{"compound": "SiMe3F adsorbed on bare W(110)", "system": "non-dissociative adsorption, θ = 0.88 nm⁻²", "method": "rev-vdW-DF2", "shortest bond from adsorbate F to surface W [Å]": 2.35}